InGaAl2O6 [R3], +1.5% uniaxial strain along [11-20] by LDA (remark: doubtful) -> hole effective mass mh* harmonically averaged over directions 1.639 m_0
FeW [Cmmm], -2% [001] uniaxial strain by PBEsol -> first-shell Fe bond distance (max.) 3.164 Å, strain averaged over the two transverse directions 0.568 %
GaIn₂P₃ [P3m1] by PBE -> bulk modulus K 63 GPa
L12 Ni3Pd [Pm-3m], no spin by PBEsol (remark: doubtful: the average over energy may be far from the value at the Fermi level itself, and can even change the other way) -> mean density of states in a window of roughly ±0.2 eV centred on EF 2.797 states/eV per atom
GaO₃Sc [R32] by PBE -> formation enthalpy -2.63 eV/atom
PCl₃ (phosphorus trichloride) [P6₃] by LDA -> shear modulus (VRH average) 9.93 GPa, modulus of elasticity (Hill average) 26.29 GPa, elastic constant C11 36.55 GPa, elastic constant C12 17.52 GPa, elastic constant C13 21.69 GPa
NbRu₂Ti [P4/mmm] by PBE -> mean density of states in a window of roughly ±0.2 eV centred on EF 0.748 states/eV per atom, ⟨vF⟩ 3.540 10⁵ m/s
Al₃Co₄Si [R3] by r²SCAN -> net magnetization 0.33 μB/atom
Cd₆Se₅Te [R3], +3% [0001] uniaxial strain by r2SCAN+D3(BJ) -> me* 0.09 m_0
ReMo3S4Te4 [P3m1] by rVV10 -> mean density of states in a window of roughly ±0.4 eV centred on EF 0.282 states/eV per atom
GeN₄Si₂ [Pm], (100) in-plane biaxial strain of -1% by PBEsol -> me* 0.42 m_0
CaCo₂Zn₉ [P6/mmm] by LDA -> mean density of states in a window of roughly ±0.4 eV centred on EF 0.534 states/eV per atom
Si6C5Ge [P3m1], at 3 GPa by LDA -> computed energy gap 0.00 eV
Al₂Ga₂GeO₈ [C2/m] by r²SCAN -> average distance from the Ge site to its 6 nearest neighbors 1.905 Å
MgO₆Sn₂Zn [R3] by HSE06@PBE -> computed energy gap 3.76 eV
Li4AgI5 [R-3m] by PBE -> formation enthalpy -1.09 eV/atom